Calculated properties

When marcasite-type ruthenium diphosphide (Pnnm) is calculated with r²SCAN, the density is 6.19 g/cc, the formation energy ΔEcp relative to the most competing phases is -76 meV/atom and the atomization energy per atom is 5.05 eV/atom. Measurements on it find a density of 6.261 g/cm³ (x-ray).